{"formula": "CaCr2O4 spinel", "case": "no spin", "xc": "revPBE+U", "remark": "doubtful: it includes the strain energy of another functional's geometry", "E − E(FM start) [meV per Cr atom]": 3461}
{"formula": "Zr2CrB2", "sg": "P4/mbm", "case": "no spin", "xc": "SCAN", "remark": "doubtful: it includes the strain energy of another functional's geometry", "E − E(FM start) [meV per Cr atom]": 272.1}